Simulation summary

hexagonal SnTaTe4 (P-6m2) by optB88-vdW -> electronic density of states near the Fermi level (within about 0.2 eV) 0.885 states/eV per atom
trigonal PtBi2 (P-3m1), starting from the P-3m1 structure by DFT-PBE -> electronic density of states near the Fermi level (within about 0.2 eV) 0.642 states/eV per atom, structural energy difference relative to the Pa-3 form 43.35 meV atom⁻¹
orthorhombic TiNbSi4 (Amm2) by TPSS -> electronic density of states near the Fermi level (within about 0.2 eV) 0.431 states/eV per atom
rhombohedral GaBPSb (R3m) by optB88-vdW -> electronic density of states near the Fermi level (within about 0.2 eV) 0.373 states/eV per atom
Sc2SeTe2 (P-6m2), +2% biaxial strain in the (0001) plane, other dimensions held by DFT-PBE (remark: doubtful) -> electronic density of states near the Fermi level (within about 0.2 eV) 0.056 states/eV per atom
trigonal In2Ga2N3As (P3m1), at 3 gigapascals by r2SCAN+D3(BJ) (remark: doubtful: the k-mesh, or the interpolation on it, may be too coarse) -> electronic density of states near the Fermi level (within about 0.2 eV) 0.169 states/eV per atom
rhombohedral InGaNSb (R3m), biaxial ε_∥ = +2.4%, (0001) plane by DFT-PBE -> electronic density of states near the Fermi level (within about 0.2 eV) 0.199 states/eV per atom
V3Al (Pm-3n) by DFT-PBEsol -> electronic density of states near the Fermi level (within about 0.2 eV) 1.850 states/eV per atom, spin polarization near the Fermi level 1.51 %, largest on-site spin moment 0.151 μB
orthorhombic Mn2PtPdNi4 (Pmmm) by DFT-PBEsol -> electronic density of states near the Fermi level (within about 0.2 eV) 1.020 states/eV per atom, spin polarization near the Fermi level 10.09 %, largest on-site spin moment 3.304 μB
cubic Ni3Ga (Pm-3m) by DFT-PBE -> electronic density of states near the Fermi level (within about 0.2 eV) 0.911 states/eV per atom, ⟨v_F⟩ 2.362 10⁵ m/s, spin polarization near the Fermi level -48.79 %, largest on-site spin moment 0.278 μB, isotropically averaged Drude plasma energy 4.226 eV, ⟨ρλ⟩ (orientational average) 9.914 10⁻¹⁶ Ω m²
rhombohedral Ti4MoC5 (R-3m) by rev-vdW-DF2 -> electronic density of states near the Fermi level (within about 0.2 eV) 0.258 states/eV per atom
Ta3MoVC5 (R3m) by DFT-PBEsol -> electronic density of states near the Fermi level (within about 0.2 eV) 0.446 states/eV per atom
rhombohedral InCu3O2 (R-3m), at 7.5 gigapascals by LDA (VWN) -> electronic density of states near the Fermi level (within about 0.2 eV) 0.121 states/eV per atom
CoAuCu2Sn4 (P3m1), at 3 GPa by DFT (LDA) -> electronic density of states near the Fermi level (within about 0.2 eV) 0.380 states/eV per atom
tetragonal CsCdSb (P4/nmm) by r2SCAN+D4 -> electronic density of states near the Fermi level (within about 0.2 eV) 0.076 states/eV per atom, shear modulus (VRH average) 9.84 GPa, E_VRH 25.48 GPa, C11 41.90 GPa, C12 10.09 GPa, C13 13.42 GPa
ScGeInTe4, two-dimensional crystal by PBE+D2 -> electronic density of states near the Fermi level (within about 0.2 eV) 0.438 states/eV per atom